In₂HfSiO₇ (Cm) by DFT-LDA => m_e* 0.41 m_0
Si3GeS4 (Cm) by r2SCAN+D3(BJ) (remark: doubtful: the gap is so narrow that the bands may be inverted) => m_e* 0.26 m_0
InGaAl4P2Sb4 (Cm) by GGA-PBEsol (remark: doubtful) => m_e* 0.19 m_0
ordered SnTe₀.₆₂₅S₀.₃₇₅ (Cm) by GLLB-SC (remark: doubtful) => m_e* 0.24 m_0